formula	system	theory	remark	result
Ar segregated at the Σ9 (114)[1-10] symmetric tilt grain boundary in bcc Mo	solute concentration at the boundary of 1 atom/0.84 nm²	PBEsol	only its sign in r2SCAN was checked against measurements	Rice-Wang change in work of separation per solute atom, solute left in its as-cleaved position (negative if embrittling) -4.75 eV
Ag substituting for Al at the Σ5 (310)[001] symmetric tilt grain boundary in L12 Al3Sc	one solute atom per 1.06 nm²	r2SCAN	not checked against measurements	Rice-Wang change in work of separation per solute atom, solute left in its as-cleaved position (negative if embrittling) 0.48 eV; change in work of separation per area, solute retained at the site exposed by cleavage 0.07 J/m²; free surface segregation energy E<sub>seg</sub> (bulk Al<sub>3</sub>Sc substitutional reference, solute not moved from its as-cleaved site, exothermic negative) -0.07 eV
Zn located at the Σ7 (0001) twist grain boundary of hcp Ru	solute concentration at the boundary of 1 atom/1.33 nm²	RPBE	only its sign in r2SCAN was checked against measurements	Rice-Wang change in work of separation per solute atom, solute at its most stable site on either fracture surface (negative if embrittling) -0.70 eV
W at the fcc Ir Σ9 (114)[1-10] symmetric tilt GB	solute concentration at the boundary of 1 atom/1.25 nm²	PBEsol	only its sign in r2SCAN was checked against measurements; the parted cell's thin grains changed as it relaxed	Rice-Wang change in work of separation per solute atom, solute left in its as-cleaved position (negative if embrittling) 0.86 eV
substitutional Ta on Si sites at the Σ11 (113)[1-10] symmetric tilt grain boundary of fluorite-type NiSi<sub>2</sub>	solute concentration at the boundary of 1 atom/0.72 nm²	r2SCAN	not checked against measurements; the cut leaves faces that lie above the crystal's plain ones	Rice-Wang change in work of separation per solute atom, solute at its most stable site on either fracture surface (negative if embrittling) 1.60 eV; Δ(2γ_int), solute at its most stable site on either fracture surface 0.36 J/m²; free-surface segregation energy from its most stable form, off the lattice sites beside an empty Si site, in bulk NiSi2 (negative if bound) (solute at its most stable site on either fracture surface) 0.02 eV
Ta at the Σ13 (431)[-111] symmetric tilt grain boundary in fcc Cu	one solute atom per 0.98 nm²	RPBE	only its sign in r2SCAN was checked against measurements	Rice-Wang change in work of separation per solute atom, solute at its most stable site on either fracture surface (negative if embrittling) 0.14 eV